Q: What does BLYP give for Ba3Ge2Si2 (Immm) (+2.25% equibiaxial strain in (001))?
A: The DOS within ~0.2 eV of E_F is 0.563 states/eV per atom.